Simulation summary

formula; space group; system; theory; remark; result
beta-Ga2O3; -; titanium substituting for gallium adjacent to beryllium substituting for gallium (TiGa–BeGa), charge 0, on the Ga site with 4 O at 1.84 to 1.87 Å and the Ga site with 6 O at 1.94 to 2.08 Å, atom: Be with 4 O at 1.61 to 1.87 Å, part of the defect; r2SCAN ΔSCF; such values missed their lab check, which had only other elements; Be 1s XPS chemical shift vs. Be on the Ga site (q = -1) 0.60 eV
4H-SiC; P63mc; Be on Si's site next to S on C's site, 4H polytype, charge 0, on the C site with 4 Si at 1.89 Å and the Si site with 4 C at 1.89 to 1.90 Å, atom: Be with 3 C at 1.83 to 1.84 Å and 1 S at 2.12 Å, part of the defect; HSE06 ΔSCF on r2SCAN geometries; such values missed their lab check, which had only other elements; Be 1s XPS chemical shift vs. Be on the Si site (q = -2) 1.18 eV
bromellite (BeO); -; boron substituting for beryllium (BBe), charge -1, atom: Be with 4 O at 1.64 to 1.94 Å, 1 B at 1.84 Å and 1 Be at 2.10 Å, 1.8 Å from the defect; PBEsol ΔSCF on r2SCAN geometries; such values missed their lab check, which had only other elements; Be 1s XPS chemical shift relative to the defect-free host -1.36 eV